Task: estimate the transition-state theory on optB88-vdW//r2SCAN+rVV10 (no better than guessing on published processes) result for the initial uptake of bis(cyclopentadienyl)dimethylhafnium with no inhibitor on clean Cu(111) vs. amorphous SiO2 with 4.1 OH/nm² (precursor pressure of 10 Pa) (remark: r2SCAN+rVV10 missed its lab check on sticking probabilities; first steps on ideal surfaces, not a film's selectivity; one patch of a glass that a learned potential made; the limits are for a further step that takes 1 s or no time; the slab has a lower form; this approach missed its lab check on selectivity; uptake on Cu(111) may be too high).
Answer: lower limit of log10 of the uptake rate on Cu(111) over that on SiO2 (150 °C) -11.8, lower limit of log10 of the uptake rate on Cu(111) over that on SiO2 (250 °C) -10.9, lower limit of log10 of the uptake rate on Cu(111) over that on SiO2 (350 °C) -10.1, upper limit of log10 of the uptake rate on Cu(111) over that on SiO2 (150 °C) -6.1, upper limit of log10 of the uptake rate on Cu(111) over that on SiO2 (250 °C) -6.1 and upper limit of log10 of the uptake rate on Cu(111) over that on SiO2 (350 °C) -6.0